Computed values

- AuGaO₃ (C2/c): SevenNet-0 (machine-learned potential) formation energy -0.8 eV/atom
- Ru₂CoIrSi₈ (R3̄m): SevenNet-0 (machine-learned potential) formation energy -0.4 eV/atom
- Na₃TaS₄ (I4̄3m): PET-OMat-S (machine-learned potential) formation energy -1.1 eV/atom
- RuMnO₄ (Cmmm): rVV10 (remark: doubtful: it includes the strain energy of another functional's geometry) formation energy -1.6 eV/atom
- YRh₅ (P6/mmm): SevenNet-0 (machine-learned potential) formation energy -0.3 eV/atom
- Pb₂CGe (P3m1): GGA-PBE formation energy 0.8 eV/atom
- ScMn₂Sb₂ (P3̄m1): PET-OMat-S (machine-learned potential) formation energy -0.2 eV/atom
- TaNbNi₂Al₄ (Cm): GGA-PBEsol formation energy -0.2 eV/atom
- InScO₃ (P3m1): r²SCAN (remark: doubtful: it includes the strain energy of another functional's geometry) formation energy -2.6 eV/atom
- MgGaP₂C₂ (Pmm2): LDA formation energy 0.3 eV/atom
- RuCoAl2 (Fm-3m): SevenNet-0 (machine-learned potential) formation energy -0.7 eV/atom
- GeSiP₂ (P3m1): rVV10 formation energy -0.1 eV/atom
- PtSTe (P6̄m2): TPSS (remark: doubtful: it includes the strain energy of another functional's geometry) formation energy 0.1 eV/atom
- Y₃ScO₆ (P3m1): r²SCAN formation energy -3.8 eV/atom
- Ge4S2SeTe (Pmmm): r²SCAN formation energy 0.0 eV/atom
- ReMoSe₄ (P3̄m1): PET-MAD-S 1.6 (machine-learned potential) (remark: doubtful: it includes the strain energy of another functional's geometry) formation energy -0.4 eV/atom
- InGaAlAs₃ (P3m1): PET-OMAD-S (machine-learned potential) formation energy -0.3 eV/atom
- Hg₆S₅Se (P3m1): LAK (remark: doubtful: it includes the strain energy of another functional's geometry) formation energy 0.0 eV/atom
- CaBe₃O₄ (P6̄2c): revPBE formation energy -2.6 eV/atom
- Dy₃Ni₇B₂ (P6₃/mmc): GGA-PBE formation energy -0.5 eV/atom
- Cs₂RbNiF₅ (P4/mbm): PBE+U formation energy -2.6 eV/atom
- SnGe (P63mc): LDA formation energy 0.0 eV/atom
- HfTiGe₂ (Amm2): GGA-PBEsol formation energy -0.5 eV/atom
- Nd₂Co₁₅Ga₂ (R3̄m): GGA-PBE formation energy -0.1 eV/atom